DFT results

r²SCAN+rVV10 run on Au3NbTe4 (P-43m) finished: rms displacement along one axis at 0 K (Au) = 0.041 Å, rms displacement along one axis at 0 K (Nb) = 0.036 Å, rms displacement along one axis at 0 K (Te) = 0.039 Å
DFT (r2SCAN) run on Cu2In2O5 (Pna21) finished: rms displacement along one axis at 0 K (Cu) = 0.041 Å, rms displacement along one axis at 0 K (In) = 0.033 Å, rms displacement along one axis at 0 K (O) = 0.054 Å
DFT (r2SCAN) run on RbGaPH (P3m1) finished: rms displacement along one axis at 0 K (Rb) = 0.056 Å, rms displacement along one axis at 0 K (Ga) = 0.045 Å, rms displacement along one axis at 0 K (P) = 0.053 Å, rms displacement along one axis at 0 K (H) = 0.141 Å
DFT (r2SCAN) run on CaAl2Se2S2 (Cccm) finished: rms displacement along one axis at 0 K (Ca) = 0.061 Å, rms displacement along one axis at 0 K (Al) = 0.053 Å, rms displacement along one axis at 0 K (Se) = 0.045 Å, rms displacement along one axis at 0 K (S) = 0.054 Å
r²SCAN+U run on Mg6CoMnO8 (P4/mmm) finished: rms displacement along one axis at 0 K (Mg) = 0.048 Å, rms displacement along one axis at 0 K (Co) = 0.038 Å, rms displacement along one axis at 0 K (Mn) = 0.039 Å, rms displacement along one axis at 0 K (O) = 0.052 Å
DFT (r2SCAN) run on YCuAl (P-62m) finished: rms displacement along one axis at 0 K (Y) = 0.040 Å, rms displacement along one axis at 0 K (Cu) = 0.046 Å, rms displacement along one axis at 0 K (Al) = 0.053 Å
DFT (r2SCAN) run on Y5ScN6 (C2/m) finished: rms displacement along one axis at 0 K (Y) = 0.033 Å, rms displacement along one axis at 0 K (Sc) = 0.045 Å, rms displacement along one axis at 0 K (N) = 0.057 Å
r²SCAN+rVV10 run on wurtzite indium monophosphide (P63mc) finished: rms displacement along one axis at 0 K (In) = 0.041 Å, rms displacement along one axis at 0 K (P) = 0.049 Å
DFT (r2SCAN) run on U2OsAl3 (P63/mmc) finished: rms displacement along one axis at 0 K (U) = 0.030 Å, rms displacement along one axis at 0 K (Os) = 0.030 Å, rms displacement along one axis at 0 K (Al) = 0.049 Å
DFT (r2SCAN) run on YPdGa (Pnma) finished: rms displacement along one axis at 0 K (Y) = 0.042 Å, rms displacement along one axis at 0 K (Pd) = 0.041 Å, rms displacement along one axis at 0 K (Ga) = 0.044 Å
r²SCAN+U+rVV10 run on O1-nickel(IV) oxide finished: rms displacement along one axis at 0 K (Ni) = 0.034 Å, rms displacement along one axis at 0 K (O) = 0.050 Å
DFT (r2SCAN) run on Rb2NaRhF6 (Fm-3m) finished: rms displacement along one axis at 0 K (Rb) = 0.050 Å, rms displacement along one axis at 0 K (Na) = 0.060 Å, rms displacement along one axis at 0 K (Rh) = 0.034 Å, rms displacement along one axis at 0 K (F) = 0.068 Å
r²SCAN+rVV10 run on Sr3EuCl8 (I4/mmm) finished: rms displacement along one axis at 0 K (Sr) = 0.046 Å, rms displacement along one axis at 0 K (Eu) = 0.041 Å, rms displacement along one axis at 0 K (Cl) = 0.059 Å
DFT (r2SCAN) run on BaRhIn2 (Cmcm) finished: rms displacement along one axis at 0 K (Ba) = 0.042 Å, rms displacement along one axis at 0 K (Rh) = 0.042 Å, rms displacement along one axis at 0 K (In) = 0.041 Å
r²SCAN+U run on MnGa2O4 (I-4) finished: rms displacement along one axis at 0 K (Mn) = 0.047 Å, rms displacement along one axis at 0 K (Ga) = 0.039 Å, rms displacement along one axis at 0 K (O) = 0.057 Å
DFT (r2SCAN) run on Ag2BeSnS4 (I-42m) finished: rms displacement along one axis at 0 K (Ag) = 0.057 Å, rms displacement along one axis at 0 K (Be) = 0.071 Å, rms displacement along one axis at 0 K (Sn) = 0.039 Å, rms displacement along one axis at 0 K (S) = 0.053 Å
DFT (r2SCAN) run on copper sesquioxide (Ia-3) finished: rms displacement along one axis at 0 K (Cu) = 0.039 Å, rms displacement along one axis at 0 K (O) = 0.057 Å
DFT (r2SCAN) run on GaP (P42/mnm) finished: rms displacement along one axis at 0 K (Ga) = 0.043 Å, rms displacement along one axis at 0 K (P) = 0.047 Å
DFT (r2SCAN) run on Sc2TiO5 (Cmc21) finished: rms displacement along one axis at 0 K (Sc) = 0.040 Å, rms displacement along one axis at 0 K (Ti) = 0.039 Å, rms displacement along one axis at 0 K (O) = 0.056 Å
DFT (r2SCAN) run on InGeF7 (P21) finished: rms displacement along one axis at 0 K (In) = 0.034 Å, rms displacement along one axis at 0 K (Ge) = 0.035 Å, rms displacement along one axis at 0 K (F) = 0.062 Å
r²SCAN+U run on ScGaCr2O6 (R3) finished: rms displacement along one axis at 0 K (Sc) = 0.039 Å, rms displacement along one axis at 0 K (Ga) = 0.035 Å, rms displacement along one axis at 0 K (Cr) = 0.035 Å, rms displacement along one axis at 0 K (O) = 0.051 Å
DFT (r2SCAN) run on La3ONSe2 (C2/m) finished: rms displacement along one axis at 0 K (La) = 0.034 Å, rms displacement along one axis at 0 K (O) = 0.060 Å, rms displacement along one axis at 0 K (N) = 0.058 Å, rms displacement along one axis at 0 K (Se) = 0.046 Å
DFT (r2SCAN) run on WCo3 (Pmmn) finished: rms displacement along one axis at 0 K (W) = 0.028 Å, rms displacement along one axis at 0 K (Co) = 0.037 Å
DFT (r2SCAN) run on BaSrPtO3 (C2/m) finished: rms displacement along one axis at 0 K (Ba) = 0.035 Å, rms displacement along one axis at 0 K (Sr) = 0.041 Å, rms displacement along one axis at 0 K (Pt) = 0.028 Å, rms displacement along one axis at 0 K (O) = 0.065 Å
DFT (r2SCAN) run on lithium gadolinium orthoborate (P21/c) finished: rms displacement along one axis at 0 K (Li) = 0.085 Å, rms displacement along one axis at 0 K (Gd) = 0.031 Å, rms displacement along one axis at 0 K (B) = 0.054 Å, rms displacement along one axis at 0 K (O) = 0.060 Å
DFT (r2SCAN) run on CuV3O8 (P-1) finished: rms displacement along one axis at 0 K (Cu) = 0.044 Å, rms displacement along one axis at 0 K (V) = 0.039 Å, rms displacement along one axis at 0 K (O) = 0.060 Å
r²SCAN+U run on Zn2FeAl3O8 (R-3m) finished: rms displacement along one axis at 0 K (Zn) = 0.039 Å, rms displacement along one axis at 0 K (Fe) = 0.037 Å, rms displacement along one axis at 0 K (Al) = 0.042 Å, rms displacement along one axis at 0 K (O) = 0.049 Å
DFT (r2SCAN) run on hexagonal lithium zinc antimonide finished: rms displacement along one axis at 0 K (Li) = 0.114 Å, rms displacement along one axis at 0 K (Zn) = 0.049 Å, rms displacement along one axis at 0 K (Sb) = 0.039 Å
DFT (r2SCAN) run on Zn2TaN3 (Cmc21) finished: rms displacement along one axis at 0 K (Zn) = 0.042 Å, rms displacement along one axis at 0 K (Ta) = 0.028 Å, rms displacement along one axis at 0 K (N) = 0.052 Å
r²SCAN+U run on La2CoCrO6 (P21/c) finished: rms displacement along one axis at 0 K (La) = 0.032 Å, rms displacement along one axis at 0 K (Co) = 0.033 Å, rms displacement along one axis at 0 K (Cr) = 0.035 Å, rms displacement along one axis at 0 K (O) = 0.056 Å
DFT (r2SCAN) run on ordered Ga0.25Al0.75N (Pmn21) finished: rms displacement along one axis at 0 K (Ga) = 0.035 Å, rms displacement along one axis at 0 K (Al) = 0.042 Å, rms displacement along one axis at 0 K (N) = 0.048 Å
DFT (r2SCAN) run on YScN2 (R-3m) finished: rms displacement along one axis at 0 K (Y) = 0.033 Å, rms displacement along one axis at 0 K (Sc) = 0.041 Å, rms displacement along one axis at 0 K (N) = 0.055 Å